Computed values

SiGe in P3m1, at 3 GPa by r²SCAN → mean atomic volume 20.6 Å³/atom
Y4SeO3F4 in I4mm by r²SCAN → mean atomic volume 13.5 Å³/atom